Computed values

orthorhombic AlZr₃C in Cmcm, No. 63; DFT (r2SCAN); clean-limit London penetration depth (r2SCAN, with any spin-orbit correction) 62 nm; ξ_clean 765 nm; r2SCAN λ⟨ω²⟩ with spin-orbit correction where applied 331 meV²; ω_log (r2SCAN, with any SOC correction) 21.3 meV
orthorhombic TiZr₂N in Immm, No. 71; DFT (r2SCAN); clean-limit London penetration depth (r2SCAN, with any spin-orbit correction) 65 nm; r2SCAN superconducting coherence length in the clean limit, including any spin-orbit correction 2357 nm; λ × mean-squared phonon energy 260 meV²; ω_log (r2SCAN, with any SOC correction) 20.5 meV
tetragonal Al₂GaMoNb₄ in I4/mcm, No. 140; DFT (r2SCAN); clean-limit London penetration depth (r2SCAN, with any spin-orbit correction) 72 nm; r2SCAN superconducting coherence length in the clean limit, including any spin-orbit correction 604 nm; r2SCAN λ⟨ω²⟩ with spin-orbit correction where applied 170 meV²; ω_log (r2SCAN, with any SOC correction) 16.5 meV